Simulation summary

Crystal; Space group; Case; Theory; Remark; A(¹¹B) principal value (smallest in magnitude) [MHz]; Middle ¹¹B hyperfine tensor eigenvalue (ordered by magnitude) [MHz]; Principal ¹¹B hyperfine coupling constant with the largest absolute value [MHz]; Core polarisation term of the ¹¹B isotropic HFCC [MHz]
BN; F-43m; Zn dopant on a B site, charge 0, spin 1/2, about C3v symmetry, nucleus: B with 4 N at 1.53 to 1.57 Å, 1.53 Å from the atom with the most spin, mean of 3 alike; HSE06; in a test radical the isotropic part was over 25% off the all-electron value; -12.8; -16.5; -18.4; 1.18
4H-SiC; -; Be dopant on a Si site next to a B dopant on a C site (Be_{Si}–B_{C}), 4H polytype, charge -2, spin 1/2, on the hexagonal site of Si and the quasi-cubic site of C, about Cs symmetry, nucleus: B with 3 Si at 1.91 Å and 1 Be at 2.12 Å, part of the defect and with the most spin; HSE06; in a test radical the isotropic part was over 25% off the all-electron value; 41.8; 41.9; 135; -39.3